DFT results

| Crystal | Space group | System | Theory | Remark | Result |
|---|---|---|---|---|---|
| ferroelectric orthorhombic ZrO2 | - | interstitial oxygen (O_{i}), in the growth that favours it most | r2SCAN with HSE06 band edges | - | formation energy with Fermi level at valence band top (charge 0) 2.66 eV; formation energy with Fermi level at valence band top (charge -1) 5.18 eV; formation energy with Fermi level at valence band top (charge -2) 6.98 eV |
| Co2B2O5 | P-1 | neutral Co vacancy, site 2i at 0.23 0.22 0.36, Co-rich | r2SCAN+U | - | change of net moment 1 μB |
| Ba4TiN4 | P-1 | substitutional carbon impurity at the nitrogen site (C_{N}), site 2i at 0.08 0.64 0.14 | r2SCAN with HSE06 band edges | - | zero phonon line (hole capture at charge -1) 0.98 eV; relaxation energy (hole capture at charge -1) 0.35 eV; mean phonon energy (hole capture at charge -1) 47 meV; lower bound on the Huang Rhys factor (hole capture at charge -1) 7.3; classical barrier to nonradiative capture (hole capture at charge -1) 0.30 eV; emission peak if radiative (hole capture at charge -1) 0.64 eV |
| BiMgVO5 | P21/c | Bi on Mg's site | DD-RSH-CAM | - | transition level above valence band (+1/0) 3.80 eV; transition level below conduction band (+1/0) 1.84 eV |
| AgCuGa2O4 | P-6m2 | interstitial oxygen (O_{i}) | r2SCAN with HSE06 band edges | - | unpaired electrons (charge +1) 1; unpaired electrons (charge 0) 2 |
| DyCr6Ge6 | Amm2 | (1 0 0) facet, 2 Ge termination above Ge | r2SCAN meta-GGA | - | work function 5.00 eV |
| Cr3Pt | Pm-3n | (1 1 0) facet, a half-occupied layer of Cr termination above Cr and Pt | r2SCAN meta-GGA | - | work function 4.02 eV |
| Cu2ZnSiTe2S2 | C2 | silicon vacancy defect (Vac_{Si}) | HSE06 hybrid DFT | - | transition level above valence band (-3/-4) 1.78 eV; transition level below conduction band (-3/-4) 0.00 eV |
| WO2Cl2 | Pmc21 | substitutional vanadium impurity at the tungsten site | r2SCAN+rVV10 with HSE06 band edges | further charges may be stable | transition level above valence band (+1/-1) 1.30 eV; transition level below conduction band (+1/-1) 1.90 eV |
| In4Sn3O12 | P1 | (2 0 -1) facet, O termination above O and O, from the bulk band edges | HSE06 hybrid DFT | - | ionization energy 7.99 eV |
| NiSbF | Pmmn | (0 2 1) facet, NiSb termination above 2 F | r2SCAN meta-GGA | - | work function 5.17 eV |
| TiOCl | Pmmn | (0 0 1) facet, Cl termination above Ti, from the bulk band edges | r2SCAN+U+rVV10 | - | ionization energy 6.14 eV |
| β1-Cu3Al | - | dilute Mn dopant | r2SCAN meta-GGA | it replaces Cu | heat of solution at saturation 0.17 eV; change of volume 3.5 Å³ per solute atom; solute moment 3.7 μB |
| antifluorite Mg2C | - | lithium at an interstitial site (Li_{i}) | HSE06 hybrid DFT | - | transition level above valence band (+1/0) 1.38 eV; transition level below conduction band (+1/0) 0.02 eV |
| Ag3Cu3P2S8 | P1 | (0 1 0) facet, 2 S termination above AgCu, from the bulk band edges | r2SCAN meta-GGA | - | ionization energy 5.28 eV |
| CaPd4Ag | F-43m | (1 1 1) facet, 3 Pd termination above Ca | r2SCAN meta-GGA | - | work function 5.11 eV |
| BaMoOF4 | Pbcm | (001) surface, ending in half a plane of O over F | r2SCAN+U | - | tensile surface stress averaged over directions 0.1 N/m |
| K4Er3ScO8 | R-3m | substitutional holmium impurity at the erbium site (Ho_{Er}), in the growth that favours it most | r2SCAN with HSE06 band edges | - | formation energy with Fermi level in mid gap 0.03 eV |
| K2NdP2S7 | P21/c | (10-3) surface, ending in KS (out of K4S8) over half a plane of S, PS, Nd, P, half a plane of S, K3S7 (out of K4S8) and 2 S, from the bulk band edges | r2SCAN+rVV10 | 4f levels left out | electron affinity 2.91 eV |
| 4H-SiC | P63mc | B on Si's site next to interstitial O | r2SCAN meta-GGA | B_Si–O_i can rearrange into a lower defect | transition level above valence band (0/-1) 0.75 eV |
| Ti2Te3 | P21/m | (1 0 0) facet, Te termination above Ti | r2SCAN+rVV10 | - | tensile surface stress averaged over directions 0.1 N/m |
| Ba3Sb | P21/m | - | r2SCAN+rVV10 | - | exfoliation energy 42.0 meV/Å²; exfoliation energy 204 meV/atom; layer states at Fermi level 0.64 per eV per atom; layer work function 2.70 eV; layer net moment 0.80 μB per formula unit |
| BaLaAgSe2S | Cmcm | (0 0 1) facet, a half-occupied layer of BaAgS termination above Se, from the bulk band edges | r2SCAN+rVV10 | - | electron affinity 2.90 eV |
| Mg3Ga2S6 | R3 | (11-20) facet, MgS2 termination above 2 Mg, from the bulk band edges | r2SCAN meta-GGA | - | electron affinity 3.56 eV |
| Cu2CdSnSeS3 | I-42m | random solid solution | r2SCAN meta-GGA | - | volume 22.0 Å³ per atom |
| Zn4(P2S6)3 | C2/m | substitutional chlorine impurity at the sulfur site (Cl_{S}), site 8j at 0.08 0.35 0.34, in the growth that favours it most | r2SCAN+rVV10 with HSE06 band edges | - | formation energy with Fermi level in mid gap 1.23 eV |
| Sc3ZrO6 | P21/m | (3 0 -1) facet, O termination above 2 O, O and 2 O | r2SCAN meta-GGA | - | surface energy 1.28 J/m² |
| CeN | Fm-3m | (110) surface, ending in CeN over CeN | r2SCAN meta-GGA | - | moment within spheres of topmost atoms (Ce) 0.93 μB |
| SrNiGe | Pnma | neutral germanium vacancy defect (Vac_{Ge}), Ge-rich | r2SCAN meta-GGA | - | formation energy 2.77 eV |
| ordered Mg0.5Cd0.5Te | R3m | cadmium vacancy defect (Vac_{Cd}) | r2SCAN+rVV10 with HSE06 band edges | further charges may be stable | zero phonon line (electron capture at charge -1) 1.07 eV; relaxation energy (electron capture at charge -1) 0.35 eV; mean phonon energy (electron capture at charge -1) 23 meV; lower bound on the Huang Rhys factor (electron capture at charge -1) 15.1; classical barrier to nonradiative capture (electron capture at charge -1) 0.37 eV; emission peak if radiative (electron capture at charge -1) 0.72 eV |
| Ag2MgSnS4 | P-42m | silver vacancy defect (Vac_{Ag}), in the growth that favours it most | r2SCAN with HSE06 band edges | further charges may be stable | formation energy with Fermi level at valence band top (charge +1) 1.37 eV; formation energy with Fermi level at valence band top (charge -1) 1.49 eV |
| tetragonal rutile SnO2 | - | tantalum–vacancy complex (Ta_{Sn}–Vac_{O}) | PBE0 | - | metastable transition level above valence band (+3/+2) 2.66 eV; metastable transition level above valence band (+2/+1) 2.64 eV |